Crystal, Case, Method, Remark, Result
an isolated pair of neutral He and Nb atoms, "lowest electronic state found, the interaction energy over the bare nuclei's repulsion", scalar-relativistic r2SCAN, not checked against measurements, screening function (2.2 Å apart) 0.000105
reaction 5 CoSi(s) + Co(tmeda)Cl2(g) → 3 Co2Si(s) + 1/2 Si3N4(s) + 2 C(s) + 1/2 SiCl4(g) + 4 CH4(g), tmeda: tetramethylethylenediamine, rev-vdW-DF2, "this method missed its lab check, putting depositions too far uphill", electronic reaction energy -5.23 eV; reaction free energy with each gas at 1 bar (200 °C) -7.78 eV; reaction free energy with each gas at 1 bar (300 °C) -8.22 eV; reaction free energy with each gas at 1 bar (400 °C) -8.65 eV
the reaction SiHN(C(CH3)(NCH3))(CH3)* → SiN(C(CH3)(NCH3))(CH3)* + H* on ScSi(010), -, non-spin-polarized r2SCAN+rVV10//rev-vdW-DF2 in VASP, the same calculation in rev-vdW-DF2 missed its lab check; these minima needn't be the lowest, forward barrier from the local minimum just before the transition state 0.380 eV; reverse barrier from the local minimum just after the transition state 0.670 eV
(0001)-oriented 4H-SiC with a single OH attached to every outermost silicon atom, "F atom (bonded to B; accepting an H bond from O; one of 2 alike) of intact adsorbed BF3, surface coverage 1.02 nm⁻²", r2SCAN ΔSCF on r2SCAN+rVV10 geometries, not checked against measurements; an idealized termination, core-level F 1s binding-energy shift (relative to F bonded to B in gaseous BF3) -3.65 eV; initial-state part of the F 1s shift (relative to F bonded to B in gaseous BF3) -1.80 eV; final-state (screening) part of the F 1s shift (relative to F bonded to B in gaseous BF3) -1.85 eV
bare ruthenium(0001), "TiCl4 adsorbed on a full inhibitor layer of (dimethylamino)trimethylsilane (bound by SiMe3(NMe2) → SiC5H14N* + ½ H2; 1.9 per nm²), less one molecule per cell,, 1.57 nm² surface unit cell", r2SCAN+rVV10, -, shortest distance from the molecule's Cl to the surface's Ru 2.55 Å; shortest distance from the molecule's Ti to the surface's Ru 2.17 Å; height of the precursor's Ti above the undisturbed layer's top heavy atom -2.5 Å; net Bader charge of the adsorbed molecule -0.92 e
amorphous ternary oxide containing indium and zinc in a mole ratio of 2 to 1, "In atom (bonded to 6 O at 2.05 to 2.37 Å), melt-quench model no. 1, without defects", r²SCAN, "such values missed their lab check, which had only other elements; a learned potential made the glass; the sign means little, as η is near 1", quadrupole coupling C_Q of ¹¹⁵In 225 MHz; field-gradient asymmetry η 0.98
polar orthorhombic (Pca21) HfO2 with Sn on 3.12% of the cation sites, "stress-free, one quasi-random Hf31SnO64 cell, single domain, axis 1 the long one and 3 along the polarization as counted from fluorite", GGA-PBEsol, not checked against measurements, elastic constant C11 381 GPa; elastic constant C22 397 GPa; elastic constant C33 387 GPa; elastic constant C23 130 GPa; elastic constant C13 113 GPa; elastic constant C12 149 GPa
wurtzite AlN co-doped with Zn (4.17% of cation sites) and Ti (4.17% of cation sites), "relaxed lattice parameters and positions (zero stress), one Al₄₄Zn₂Ti₂N₄₈ SQS, no configurational averaging", r²SCAN, not checked against measurements, lattice constant a 3.123 Å; lattice constant c 4.992 Å
gas-phase dissociative electron attachment e⁻ + Se(NH2)(OiPr) → Se(NH2) + OiPr⁻, -, r2SCAN-D4//ωB97X-D3(BJ), not checked against measurements, thermochemical threshold energy at 0 K 0.45 eV
clean (1̄11) face of ZrO₂ in the monoclinic phase, surface O atom (bonded to 3 Zr; 0.9 Å below the surface's top heavy atom; one of 6 alike), HSE06 ΔSCF on r2SCAN+rVV10 geometries, "its lab check passed, but had no case like this", "core-level O 1s binding energy (from the vacuum level, calibrated to one measured line) 534.73 eV; core-level O 1s binding-energy shift (relative to the substrate's own line) -0.45 eV"
polar orthorhombic (Pca21) Hf0.5Zr0.5O2 with Ga on 6.25% of the cation sites and compensating vacancies on 1.56% of the O sites, "clamped to the polar phase's (001) plane at 0% biaxial strain, in its own lowest orientation, one quasi-random Hf15Zr15Ga2O63 cell", r²SCAN, not checked against measurements, shortest edge of the pseudocubic cell 5.038 Å; middle edge of the pseudocubic cell 5.074 Å; longest edge of the pseudocubic cell 5.264 Å
electron-impact cracking of NiCl(OH) gas to Ni(OH)⁺ + Cl + 2e⁻, -, CCSD(T)//ωB97X-D3(BJ), not checked against measurements, thermochemical threshold energy at 0 K 12.63 eV
dissociation of adsorbed HCHO into adsorbed HCO and H on Mo(110), -, r2SCAN+rVV10//rev-vdW-DF2, not checked against measurements, reaction energy (each species adsorbed separately) -0.49 eV
elementary step CHC* + * → C2* + H* on Mo₅Si₃(110) with Si termination, -, harmonic transition-state theory on rev-vdW-DF2, "this method missed its lab check on barriers; the barrier may be far too high, as the path may not begin at the reactant's lowest pose", "log10 of the forward rate constant in s⁻¹ (200 °C) -3.3; log10 of the forward rate constant in s⁻¹ (300 °C) -0.5; log10 of the forward rate constant in s⁻¹ (400 °C) 1.4; log10 of the backward rate constant in s⁻¹ (300 °C, per site at unit coverages) 6.6"
*Hf(NH)Cl → *Hf(NH) + *Cl on the Hf/N-terminated HfN(100) facet, -, RPBE//rev-vdW-DF2, the program warned about an electronic state, activation barrier from the adsorbed reactant 0.99 eV
gas-phase ion-pair formation e⁻ + InMe2Ph → InMe2⁺ + Ph⁻ + e⁻, -, B2GP-PLYP-D3(BJ)//ωB97X-D3(BJ), not checked against measurements, thermochemical threshold energy at 0 K 7.98 eV
gaseous CH3OO, name: methylperoxyl radical, ωB97X-D3(BJ), -, C-H bond length 1.090 Å; C-O bond length 1.442 Å; O-O distance 1.303 Å
"thermal AB-cycle ALD of WSi₂ (A = WF₆, B = Si₃H₈) on Si-terminated tetragonal WSi₂(112)", "doses: 10 Pa for 2 s then 100 Pa for 10 s, with 5 s purges", a mean-field microkinetic model on r2SCAN+rVV10//rev-vdW-DF2 (worse than guessing on published processes), "this model missed its lab check; some by-products' volatility is assumed; saturation is unsure, as dense layers rebuild the surface; self-limited growth, off the film's composition", net Si growth per cycle (300 °C) 0.00 atoms/nm²; net W growth per cycle (300 °C) 0.98 atoms/nm²
amorphous TiO₂ surface with an OH density of 4.1 nm⁻², "reaction [C5H7O2]* + MoCl5 → Cl* + [C5H7O2]MoCl4* at a full inhibitor layer of acetylacetone (enol) (bound by Hacac + OH* → C5H7O2* + H2O; 2.0 per nm²), A = 1.46 nm², P = 10 Pa", transition-state theory on rev-vdW-DF2//r2SCAN+rVV10, "not checked against measurements; from a constrained structure, not a true saddle; in the adsorbed product the ligand only bridges to the surface; one patch of a glass that a learned potential made; the constraint may raise the top; the product can fall back, so it assumes a further step that takes 1 s; with estimated vibrations", "log10 of the net rate per site in s⁻¹, ignoring competing reactions (250 °C) -6.0; log10 of the net rate per site in s⁻¹, ignoring competing reactions (400 °C) -7.8; log10 of the net rate per site in s⁻¹, ignoring competing reactions (550 °C) -9.0"
interstitial Ge atom in OSG (SiCOH) with two methyl groups per three Si atoms, "defect charge 0, energetically preferred site of each cell, arithmetic mean over cells", HSE06 on r2SCAN geometries, not checked against measurements; the glass is a bond-switching model, solution energy (against a free Ge atom) -1.74 eV
wurtzite AlN co-doped with Zn (8.33% of cation sites) and Si (8.33% of cation sites), "(0001) film, -3% biaxial strain, Al₄₀Zn₄Si₄N₄₈ SQS cell, homogeneous polarization switching via the h-BN-like structure", GGA-PBEsol, the same calculation in r2SCAN+rVV10 missed its lab check; real films switch at far lower fields, intrinsic coercive field from the path's steepest slope (forward) 51.4 MV/cm; intrinsic coercive field from the path's steepest slope (backward) 52.3 MV/cm
gaseous SiHFCl2, name: dichlorofluorosilane, PBE0-D3(BJ)//ωB97X-D3(BJ), -, vertical ionization energy 11.91 eV; adiabatic ionization energy 11.37 eV
monoclinic hafnium(IV) oxide, "complex formed by an O vacancy and a Sn substitutional on Hf (VO–SnHf), O site type: 3 × Hf at mean 2.08 Å, spin polarization 1 μB at q = +1 and 0 μB at q = 0", HISS, "one charge is never the lowest (negative U); such barriers missed their lab check, and real ones can be far lower", classical capture barrier from the configuration-coordinate curves (electron capture at charge +1) 0.72 eV; Marcus capture barrier (electron capture at charge +1) 0.48 eV
gas-phase reaction HfCl3(OiPr) → HfCl3 + OiPr, -, a collision-limit estimate on ωB97M(2)//PBE0-D3(BJ), not checked against measurements, log10 of an upper bound on the high-pressure rate constant in s⁻¹ (200 °C) -39.9; log10 of an upper bound on the high-pressure rate constant in s⁻¹ (300 °C) -29.7; log10 of an upper bound on the high-pressure rate constant in s⁻¹ (400 °C) -22.6